First-principles data

With ωB97M-V//ωB97X-D3(BJ), we obtain for the gas-phase dissociation BCl2(OEt)⁺ → BCl2⁺ + OEt (remark: not checked against measurements; a structure keeps a stray imaginary mode) a dissociation energy at 0 K of 2.44 eV.
With ωB97M-V//ωB97X-D3(BJ), we obtain for the gas-phase dissociation Rh(MeCp)(cod)⁺ → Rh(MeCp)⁺ + cod (cod: 1,5-cyclooctadiene) (remark: not checked against measurements) a dissociation energy at 0 K of 3.37 eV.
Calculations on the gas-phase dissociation Htriaz⁺ (rearranged) → (CH3)2CHNN + NHiPr⁺ (rearranged) (parent molecule: 1,3-diisopropyltriazene) with ωB97M-V//ωB97X-D3(BJ) (remark: not checked against measurements; the ion is at best metastable) yield a dissociation energy at 0 K of -0.67 eV.
With ωB97M-V//ωB97X-D3(BJ), we obtain for the gas-phase dissociation SnMe3F⁻ → SnMe2F⁻ + CH3 (remark: not checked against measurements; the ion is at best metastable; a dipole-bound anion wouldn't show in this basis) a dissociation energy at 0 K of 0.64 eV.
Calculations on the gas-phase dissociation Hf(NMe2)2(OMe)⁺ → Hf(NMe2)2⁺ + OCH3 with ωB97M-V//ωB97X-D3(BJ) (remark: not checked against measurements) yield a dissociation energy at 0 K of 5.26 eV.
Calculations on the gas-phase dissociation AsH(vinyl)⁺ → AsH + C2H3⁺ with ωB97M-V//ωB97X-D3(BJ) (remark: not checked against measurements) yield a dissociation energy at 0 K of 3.39 eV.
With ωB97M-V//ωB97X-D3(BJ), we obtain for the gas-phase dissociation Si(GeH3)(OMe)3⁻ → Si(GeH3)(OMe)2⁻ + OCH3 (remark: not checked against measurements; the ion is at best metastable) a dissociation energy at 0 K of 2.72 eV.
With ωB97M-V//ωB97X-D3(BJ), we obtain for the gas-phase dissociation AlCl3(NH3)⁻ → AlCl2(NH3)⁻ (as loosely held pieces) + Cl (remark: not checked against measurements) a dissociation energy at 0 K of 4.13 eV.
Calculations on the gas-phase dissociation Mo(CO)5(N2)⁻ (in loosely held pieces) → Mo(CO)5⁻ + N2 with ωB97M-V//ωB97X-D3(BJ) (remark: not checked against measurements) yield a dissociation energy at 0 K of 0.04 eV.
With ωB97M-V//ωB97X-D3(BJ), we obtain for the loss of Br⁻ from the loosely bound NHBr⁻ complex to give NH in the gas phase (remark: not checked against measurements) a dissociation energy at 0 K of 0.46 eV.
With ωB97M-V//ωB97X-D3(BJ), we obtain for the gas-phase dissociation Ta(NtBu)Cl⁺ → Ta(NtBu)⁺ + Cl (remark: not checked against measurements; a ground state's spin is unsure; spin-contaminated) a dissociation energy at 0 K of 4.44 eV.
With ωB97M-V//ωB97X-D3(BJ), we obtain for the gas-phase dissociation InH2(NMe2)⁺ → InH2 + NMe2⁺ (remark: not checked against measurements; a ground state's spin is unsure; the ion is taken intact, though it has a lower isomer) a dissociation energy at 0 K of 4.16 eV.
With ωB97M-V//ωB97X-D3(BJ), we obtain for the gas-phase dissociation MoCpMe⁻ → MoCp + CH3⁻ (remark: not checked against measurements) a dissociation energy at 0 K of 3.50 eV.
Calculations on the gas-phase dissociation HfCl(NMe2)3⁺ → Hf(NMe2)3 + Cl⁺ with ωB97M-V//ωB97X-D3(BJ) (remark: not checked against measurements) yield a dissociation energy at 0 K of 11.25 eV.
Calculations on the gas-phase dissociation VOF3⁺ → VF3⁺ + O with ωB97M-V//ωB97X-D3(BJ) (remark: not checked against measurements; unsure, as CCSD(T) disagrees) yield a dissociation energy at 0 K of 2.38 eV.
Calculations on the gas-phase dissociation MoMeF5⁺ (rearranged) → MoF5⁺ + CH3 with ωB97M-V//ωB97X-D3(BJ) (remark: not checked against measurements) yield a dissociation energy at 0 K of 2.85 eV.
With ωB97M-V//ωB97X-D3(BJ), we obtain for the gas-phase dissociation OCH2CF3⁺ (rearranged) → CF3CH2⁺ (rearranged) + O (parent molecule: 2,2,2-trifluoroethoxyl radical) (remark: not checked against measurements) a dissociation energy at 0 K of 5.03 eV.
With ωB97M-V//ωB97X-D3(BJ), we obtain for the gas-phase dissociation Ru(NH3)⁺ → Ru⁺ + NH3 (remark: not checked against measurements; an atom's spin-orbit lowering may be too small) a dissociation energy at 0 K of 1.88 eV.
Calculations on the gas-phase dissociation InH2Et⁺ → InHEt + H⁺ with ωB97M-V//ωB97X-D3(BJ) (remark: not checked against measurements) yield a dissociation energy at 0 K of 8.30 eV.
With ωB97M-V//ωB97X-D3(BJ), we obtain for the breakup of the free negative ion Hf(O)H2⁻ into Hf(O)H and H⁻ fragments (remark: not checked against measurements) a dissociation energy at 0 K of 3.66 eV.
Calculations on the gas-phase dissociation GaMe2(CH2SiMe3)⁻ → GaMe(CH2SiMe3)⁻ + CH3 with ωB97M-V//ωB97X-D3(BJ) (remark: not checked against measurements; the ion is at best metastable) yield a dissociation energy at 0 K of 2.02 eV.
With ωB97M-V//ωB97X-D3(BJ), we obtain for MoCl2⁺ formation from gaseous MoCl3⁺ by neutral loss of Cl (remark: not checked against measurements) a dissociation energy at 0 K of 3.52 eV.
Calculations on the gas-phase dissociation [(NbF5)2]⁺ → NbF5⁺ + NbF5 with ωB97M-V//ωB97X-D3(BJ) (remark: not checked against measurements) yield a dissociation energy at 0 K of 1.34 eV.
Calculations on Fe(CO)2(NO)⁺ → CO⁺ + Fe(CO)(NO) (gas phase) with ωB97M-V//ωB97X-D3(BJ) (remark: not checked against measurements; spin-contaminated) yield a dissociation energy at 0 K of 8.22 eV.